DFT results

## GaCl3, sheet
hybrid DFT (HSE06) results
average in-plane Young's modulus Y2D: 30.94 N/m

## CrCl3, sheet
AM05 results
average in-plane Young's modulus Y2D: 34.87 N/m
highest spin moment of any atom: 2.950 μB

## ordered In0.5Ga0.5Cl3, sheet
BLYP+D3 results
average in-plane Young's modulus Y2D: 22.70 N/m